Relaxed structures from a DFT study of Cu on In's site at the In core of the perfect 60° dislocation in InP (F-43m)

They can include metastable forms and reference structures, such as a clean host or a free molecule. Learned potentials proposed many of the starting structures, and made any amorphous part.

The defect in the dipole's cell (CuIn287P288), relaxed in r2SCAN:
576
Lattice="19.6787 -20.5315 -0.9592 23.5939 20.5315 0.4259 0 0 16.707" pbc="T T T"
P 25.874 -0.45 -0.314
P 23.952 -3.835 -0.062
In 19.063 -2.965 -0.066
In 26.366 -2.985 -0.053
P 16.72 -3.867 0.041
P 21.719 -7.246 0.125
P 29.072 -7.213 0.135
In 24.126 -6.398 0.091
P 31.511 -3.642 0.075
P 21.489 -17.536 0.22
In 23.954 -16.66 0.209
P 24.125 -14.093 0.228
In 26.573 -13.265 0.231
P 26.632 -10.679 0.193
In 21.78 -9.807 0.203
In 29.068 -9.822 0.217
In 16.916 -6.403 0.21
In 31.497 -6.277 0.186
P 11.413 -0.62 0.237
In 16.785 -16.655 0.291
P 16.939 -14.105 0.348
In 19.338 -13.229 0.27
P 19.379 -10.673 0.266
In 14.635 -9.823 0.404
P 14.558 -7.296 0.414
In 34.046 -2.887 0.44
P 12.256 -10.677 0.541
In 12.058 -3.072 0.46
In 9.825 -6.606 0.648
P 42.067 -0.459 0.604
In 37.333 0.566 0.71
P 7.41 -7.325 0.772
P 9.799 -4.118 0.807
P 37.949 3.04 0.806
In 5.344 -2.932 0.937
P 34.476 -0.327 0.868
In 35.882 7.344 0.898
In 33.544 4.145 0.953
P 33.464 6.635 1.003
P 6.016 -0.444 1.146
In 1.264 0.467 1.116
P 31.218 3.177 1.067
In 31.021 10.691 1.113
In 8.554 0.386 1.167
P 9.204 2.898 1.196
In 28.685 7.339 1.185
P 28.629 9.865 1.213
In 11.792 3.603 1.278
In 26.493 3.874 1.347
P 11.772 6.25 1.255
P 26.332 6.418 1.3
In 14.189 7.203 1.319
P 14.207 9.819 1.256
P 21.487 9.815 1.342
In 16.64 10.676 1.325
In 23.886 10.692 1.309
P 23.947 13.249 1.35
P 16.715 13.263 1.332
In 26.341 14.151 1.302
In 32.02 0.797 1.43
P 16.867 2.958 1.441
P 19.122 6.392 1.38
In 21.526 7.253 1.367
In 19.162 14.097 1.371
P 19.373 16.662 1.442
P 26.531 16.701 1.4
In 21.832 17.545 1.447
P 14.929 -0.548 1.468
P 24.147 2.96 1.466
In 19.276 3.826 1.47
In 17.274 0.407 1.629
P 22.212 -0.451 1.722
P 29.727 -0.351 1.716
In 24.587 0.429 1.72
P 20.296 -3.839 2.041
In 22.68 -2.981 2.001
P 27.704 -3.779 2.071
In 15.504 -2.996 2.111
In 30.151 -2.899 2.131
P 25.384 -7.232 2.191
In 20.495 -6.391 2.207
In 27.809 -6.367 2.209
In 20.33 -16.658 2.312
In 22.932 -13.228 2.316
P 22.991 -10.66 2.292
P 30.275 -10.732 2.317
In 25.414 -9.81 2.274
P 18.116 -7.265 2.299
P 32.725 -7.175 2.302
P 17.902 -17.571 2.36
P 20.513 -14.098 2.351
In 18.19 -9.813 2.359
In 15.793 -13.227 2.451
P 15.806 -10.686 2.482
In 13.363 -6.465 2.517
In 35.189 -6.367 2.451
P 13.221 -3.945 2.526
P 35.339 -3.782 2.496
In 11.052 -9.894 2.649
In 37.852 -2.992 2.562
P 11.015 -7.388 2.719
P 38.428 -0.468 2.725
In 40.919 0.441 2.687
Cu 34.359 0.812 2.82
In 6.282 -6.437 2.878
In 8.767 -3.169 2.924
In 36.844 3.938 2.924
P 6.365 -3.902 3.006
P 34.488 3.047 2.991
P 36.996 6.464 2.981
In 32.269 7.383 3.122
P 2.408 -0.426 3.195
In 4.886 0.464 3.228
In 29.998 3.97 3.185
P 29.902 6.499 3.239
P 32.222 9.894 3.186
P 9.514 -0.726 3.288
P 5.462 2.992 3.253
In 7.978 3.794 3.28
P 8.098 6.379 3.283
In 10.566 7.179 3.331
In 13.003 10.735 3.33
In 27.45 10.724 3.309
In 13.558 0.26 3.432
P 13.14 2.842 3.389
P 27.699 2.996 3.431
P 15.455 6.368 3.423
In 25.127 7.276 3.391
P 17.86 9.814 3.418
P 25.073 9.828 3.389
In 20.28 10.67 3.432
P 27.479 13.263 3.377
In 22.773 14.113 3.445
In 15.559 3.781 3.498
In 22.92 3.842 3.535
P 22.746 6.397 3.457
In 17.877 7.236 3.459
P 20.355 13.236 3.455
P 22.99 16.671 3.524
In 25.412 17.588 3.499
P 20.537 2.97 3.574
In 28.274 0.508 3.711
P 18.563 -0.45 3.759
P 25.907 -0.442 3.803
In 20.941 0.428 3.769
P 23.955 -3.831 4.114
In 19.061 -2.967 4.109
In 26.367 -2.975 4.122
P 16.718 -3.87 4.217
P 21.721 -7.246 4.301
P 29.092 -7.195 4.312
In 24.127 -6.395 4.267
P 31.584 -3.591 4.268
P 21.493 -17.535 4.39
In 23.956 -16.658 4.382
P 24.129 -14.09 4.402
In 26.577 -13.259 4.406
In 19.337 -13.236 4.445
P 19.38 -10.678 4.442
P 26.64 -10.672 4.368
In 21.779 -9.808 4.379
In 29.076 -9.808 4.391
In 16.912 -6.408 4.386
In 31.519 -6.233 4.368
P 11.413 -0.62 4.415
In 16.767 -16.678 4.452
P 16.94 -14.123 4.523
In 14.625 -9.833 4.581
P 14.554 -7.304 4.591
In 12.057 -3.072 4.637
In 34.189 -2.799 4.582
P 12.244 -10.692 4.723
P 34.756 -0.283 4.735
In 9.824 -6.605 4.825
P 42.076 -0.459 4.754
In 37.273 0.446 4.811
P 7.409 -7.324 4.95
P 9.798 -4.117 4.985
P 37.962 2.948 4.953
In 5.343 -2.931 5.113
In 33.48 4.042 5.094
In 35.851 7.326 5.083
P 33.448 6.557 5.185
P 6.015 -0.443 5.321
In 8.554 0.387 5.345
In 1.268 0.467 5.282
P 31.127 3.158 5.287
In 28.684 7.336 5.329
In 31.019 10.693 5.289
P 9.205 2.899 5.373
P 11.773 6.251 5.432
P 14.209 9.821 5.433
P 28.627 9.865 5.378
In 11.794 3.604 5.455
In 26.484 3.865 5.516
P 26.331 6.413 5.47
In 14.19 7.205 5.496
In 21.527 7.252 5.543
P 21.487 9.815 5.518
In 16.642 10.679 5.499
In 23.886 10.692 5.483
P 16.715 13.266 5.499
P 23.945 13.25 5.526
In 19.161 14.104 5.544
In 26.34 14.152 5.477
P 14.928 -0.548 5.644
P 16.867 2.957 5.616
P 24.137 2.958 5.631
In 19.276 3.825 5.642
P 19.122 6.391 5.555
P 19.368 16.67 5.606
P 26.53 16.702 5.576
In 21.829 17.546 5.616
In 17.274 0.406 5.803
In 24.592 0.426 5.844
P 22.213 -0.452 5.88
P 29.367 -0.429 5.895
P 20.294 -3.84 6.217
P 27.69 -3.808 6.244
In 22.677 -2.982 6.175
In 15.504 -2.997 6.287
In 30.134 -2.908 6.287
In 31.439 0.867 6.343
In 25.412 -9.818 6.449
P 25.377 -7.244 6.367
In 20.495 -6.391 6.383
In 27.8 -6.385 6.383
P 17.911 -17.568 6.525
In 20.334 -16.658 6.483
P 20.515 -14.099 6.526
In 22.933 -13.231 6.491
P 22.989 -10.665 6.468
P 30.277 -10.728 6.493
In 18.192 -9.812 6.534
P 18.115 -7.265 6.474
P 32.731 -7.169 6.479
In 15.804 -13.222 6.621
In 35.195 -6.371 6.623
P 15.81 -10.684 6.657
In 13.362 -6.466 6.693
P 13.221 -3.946 6.702
P 35.373 -3.791 6.664
In 37.881 -2.981 6.748
In 11.048 -9.893 6.826
P 38.492 -0.465 6.85
In 40.951 0.44 6.848
P 11.015 -7.387 6.896
In 34.094 0.685 7.021
In 6.28 -6.434 7.055
In 8.765 -3.167 7.102
In 36.952 3.933 7.06
P 37.014 6.46 7.149
P 6.362 -3.9 7.184
P 34.565 3.174 7.193
In 29.926 4.065 7.338
In 32.266 7.376 7.281
P 2.406 -0.423 7.367
In 4.883 0.465 7.402
P 5.462 2.993 7.428
P 29.872 6.569 7.425
P 32.222 9.89 7.358
P 9.514 -0.724 7.467
In 7.978 3.796 7.455
P 8.099 6.381 7.458
In 10.566 7.182 7.507
In 13.005 10.74 7.506
In 27.449 10.724 7.478
In 13.56 0.26 7.61
P 13.142 2.842 7.566
P 27.662 3.006 7.622
P 15.457 6.368 7.6
P 22.747 6.395 7.632
In 17.88 7.236 7.636
In 25.128 7.277 7.562
P 17.861 9.814 7.593
P 25.071 9.828 7.564
In 20.282 10.672 7.608
P 20.354 13.24 7.63
P 27.477 13.264 7.552
In 22.772 14.116 7.622
P 20.534 2.969 7.749
In 15.563 3.78 7.675
In 22.916 3.838 7.709
P 22.986 16.676 7.699
In 25.41 17.59 7.675
P 18.565 -0.451 7.931
In 20.944 0.427 7.935
In 28.08 0.488 7.916
P 25.766 -0.477 7.999
P 23.941 -3.847 8.29
In 19.06 -2.969 8.285
In 26.353 -2.994 8.292
In 24.12 -6.408 8.443
P 16.717 -3.871 8.393
P 31.579 -3.579 8.442
P 26.64 -10.673 8.545
P 21.714 -7.252 8.478
P 29.091 -7.196 8.489
In 31.518 -6.234 8.543
P 21.497 -17.533 8.565
In 16.805 -16.672 8.63
In 23.958 -16.658 8.558
P 24.13 -14.09 8.579
In 26.578 -13.26 8.583
In 19.343 -13.234 8.621
P 19.379 -10.678 8.618
In 21.778 -9.813 8.555
In 29.077 -9.81 8.568
In 16.911 -6.408 8.562
P 11.414 -0.618 8.594
P 16.949 -14.119 8.697
In 14.625 -9.833 8.756
P 14.554 -7.304 8.767
In 12.058 -3.071 8.813
In 34.202 -2.899 8.76
P 12.247 -10.698 8.895
P 42.089 -0.454 8.934
In 9.824 -6.603 9.001
In 37.471 0.438 8.986
P 7.409 -7.323 9.124
P 35.018 -0.431 9.066
P 38.005 2.96 9.132
P 9.799 -4.116 9.161
In 35.861 7.318 9.249
In 5.337 -2.929 9.291
In 33.456 4.079 9.294
P 31.091 3.215 9.423
P 33.446 6.584 9.36
P 6.005 -0.44 9.501
In 8.546 0.388 9.522
In 1.276 0.469 9.461
P 9.202 2.9 9.55
In 28.661 7.368 9.524
In 31.019 10.693 9.461
In 11.793 3.604 9.631
P 11.773 6.251 9.608
P 14.209 9.82 9.608
P 28.62 9.889 9.561
In 26.458 3.877 9.7
P 19.126 6.392 9.734
P 26.319 6.422 9.653
In 14.19 7.204 9.672
In 21.531 7.252 9.721
P 21.487 9.817 9.697
In 16.643 10.676 9.676
In 23.887 10.693 9.662
P 16.717 13.262 9.676
P 23.942 13.253 9.705
In 19.162 14.101 9.723
In 26.338 14.151 9.655
P 14.936 -0.546 9.822
P 16.873 2.957 9.795
P 24.118 2.959 9.817
In 19.283 3.825 9.824
P 19.38 16.666 9.792
P 26.524 16.704 9.756
In 21.838 17.553 9.798
P 29.324 -0.427 10.045
In 17.284 0.407 9.982
P 22.17 -0.463 10.071
In 24.532 0.426 10.053
In 31.424 0.865 10.291
P 20.287 -3.846 10.394
P 27.681 -3.81 10.418
In 22.669 -2.99 10.351
P 25.374 -7.246 10.543
In 15.505 -2.996 10.464
In 30.119 -2.901 10.457
P 22.99 -10.665 10.645
In 25.412 -9.821 10.626
In 20.49 -6.396 10.559
In 27.797 -6.388 10.558
P 17.931 -17.566 10.71
In 20.349 -16.656 10.664
P 20.52 -14.097 10.704
In 22.937 -13.231 10.669
P 30.275 -10.732 10.67
In 18.19 -9.815 10.71
P 18.111 -7.268 10.651
P 32.727 -7.174 10.654
In 15.805 -13.224 10.794
P 15.808 -10.686 10.832
In 35.197 -6.395 10.808
In 13.364 -6.464 10.868
P 13.222 -3.944 10.879
P 35.376 -3.816 10.866
In 37.889 -2.994 10.932
In 11.051 -9.892 10.997
In 40.993 0.44 11.046
P 11.017 -7.386 11.07
P 38.547 -0.486 11.076
In 6.281 -6.433 11.229
In 34.025 0.681 11.162
In 36.951 3.93 11.224
In 8.766 -3.166 11.277
P 37.013 6.457 11.322
P 6.363 -3.899 11.358
P 34.562 3.159 11.357
In 29.909 4.075 11.51
In 32.263 7.389 11.46
P 32.222 9.9 11.535
P 9.514 -0.724 11.64
P 2.391 -0.419 11.56
In 4.874 0.465 11.587
P 5.457 2.993 11.609
In 7.975 3.794 11.634
P 8.097 6.379 11.636
P 29.869 6.579 11.601
P 13.142 2.843 11.742
In 10.565 7.179 11.684
P 25.072 9.829 11.745
In 13.003 10.734 11.681
In 27.448 10.728 11.668
P 27.478 13.266 11.732
In 13.562 0.261 11.785
P 27.655 3.01 11.797
P 15.458 6.368 11.776
P 22.748 6.396 11.815
In 17.88 7.238 11.813
In 25.128 7.278 11.752
P 17.86 9.818 11.774
In 20.281 10.675 11.787
P 20.35 13.245 11.815
In 22.769 14.121 11.802
P 20.539 2.97 11.936
In 15.563 3.781 11.851
In 22.922 3.84 11.904
P 22.98 16.682 11.887
In 25.406 17.592 11.857
P 18.566 -0.449 12.12
In 20.944 0.427 12.137
In 28.079 0.496 12.09
P 25.767 -0.475 12.178
P 23.935 -3.848 12.465
In 19.061 -2.968 12.464
In 26.345 -2.994 12.467
In 24.118 -6.409 12.619
P 16.718 -3.87 12.571
P 31.564 -3.589 12.611
In 23.955 -16.659 12.742
P 26.638 -10.676 12.723
In 21.778 -9.813 12.731
In 29.075 -9.815 12.746
P 21.712 -7.253 12.654
P 29.086 -7.202 12.664
In 16.913 -6.407 12.74
In 31.512 -6.245 12.718
P 21.491 -17.534 12.754
In 16.807 -16.668 12.804
P 24.127 -14.092 12.759
In 26.576 -13.263 12.761
In 19.343 -13.234 12.797
P 19.378 -10.678 12.794
P 11.414 -0.618 12.767
P 16.948 -14.116 12.872
In 14.628 -9.83 12.932
P 14.555 -7.302 12.943
In 34.174 -2.919 12.945
In 12.059 -3.07 12.989
P 12.248 -10.691 13.069
In 9.826 -6.603 13.177
P 42.06 -0.45 13.161
P 34.975 -0.435 13.21
In 37.438 0.453 13.152
P 7.409 -7.318 13.3
P 9.8 -4.116 13.337
P 38.003 2.965 13.3
In 35.863 7.327 13.42
In 5.342 -2.931 13.467
In 33.469 4.082 13.46
P 33.449 6.586 13.53
P 31.104 3.22 13.568
In 31.018 10.699 13.638
P 6.01 -0.442 13.676
In 8.55 0.387 13.697
In 1.26 0.469 13.661
P 9.203 2.899 13.726
In 28.675 7.352 13.717
P 28.626 9.877 13.745
In 11.793 3.603 13.808
P 11.772 6.25 13.785
P 26.329 6.417 13.838
In 14.19 7.202 13.847
P 14.209 9.818 13.783
In 23.886 10.694 13.84
In 26.34 14.152 13.834
In 26.49 3.87 13.902
P 19.123 6.393 13.911
In 21.528 7.253 13.9
P 21.487 9.816 13.873
In 16.642 10.679 13.859
P 16.712 13.268 13.871
P 23.945 13.253 13.88
In 19.157 14.107 13.91
P 26.529 16.703 13.931
P 14.931 -0.547 14
P 16.869 2.958 13.973
P 24.144 2.96 14.008
In 19.278 3.827 14.003
P 19.36 16.677 13.998
In 21.824 17.553 13.987
P 29.321 -0.444 14.208
In 17.276 0.408 14.162
P 22.213 -0.45 14.265
In 24.589 0.43 14.263
In 31.403 0.869 14.421
In 22.677 -2.982 14.532
P 20.294 -3.839 14.572
P 27.67 -3.817 14.591
In 15.505 -2.996 14.642
In 30.106 -2.921 14.629
P 25.369 -7.249 14.72
In 20.495 -6.391 14.737
In 27.792 -6.394 14.733
In 20.329 -16.658 14.848
In 22.93 -13.233 14.847
P 22.985 -10.667 14.822
P 30.273 -10.734 14.848
In 25.408 -9.823 14.803
P 18.116 -7.263 14.828
P 32.724 -7.181 14.828
P 17.897 -17.564 14.901
P 20.51 -14.1 14.883
In 18.193 -9.81 14.887
In 15.806 -13.218 14.969
P 15.811 -10.68 15.009
In 13.365 -6.463 15.046
In 35.183 -6.373 14.999
P 13.222 -3.943 15.056
P 35.325 -3.781 15.082
In 37.841 -2.981 15.13
In 11.054 -9.89 15.174
P 11.017 -7.384 15.247
P 38.393 -0.446 15.316
In 40.907 0.448 15.255
In 34.018 0.699 15.289
In 6.282 -6.436 15.409
In 36.95 3.946 15.386
P 6.364 -3.902 15.536
In 8.767 -3.169 15.454
P 34.566 3.168 15.53
P 37.012 6.47 15.494
In 32.27 7.397 15.632
P 2.406 -0.425 15.736
In 29.984 4.034 15.708
P 32.223 9.906 15.709
P 9.513 -0.726 15.816
In 4.884 0.464 15.762
P 5.461 2.992 15.787
In 7.977 3.794 15.811
P 8.097 6.378 15.814
P 29.894 6.545 15.788
In 27.451 10.724 15.847
P 13.14 2.842 15.919
In 10.565 7.178 15.861
In 25.127 7.28 15.927
P 25.073 9.831 15.921
In 13.003 10.729 15.856
P 27.48 13.263 15.909
In 13.559 0.26 15.963
P 27.715 2.991 15.99
In 15.56 3.781 16.028
P 15.455 6.368 15.953
P 22.748 6.397 15.99
In 17.877 7.235 15.99
P 17.861 9.813 15.95
In 20.281 10.669 15.962
P 20.356 13.236 15.987
In 22.773 14.115 15.978
In 25.412 17.588 16.032
P 20.538 2.972 16.11
In 22.921 3.841 16.078
P 22.989 16.673 16.059
P 18.567 -0.447 16.294
In 20.945 0.43 16.31
In 28.227 0.485 16.345
